Within r2SCAN meta-GGA, Na2NdPd2 [P4/mbm] (remark: 4f moments left out) is found to have a maximum atomic magnetic moment μ_max of 0.09 μ_B, a spontaneous magnetization of 0.00 T, an abs((N_↑ − N_↓)/(N_↑ + N_↓)) at E_F of 0.00 % and an energetic preference for ferromagnetism over the lowest-lying alternative ordering of -7 meV per magnetic atom.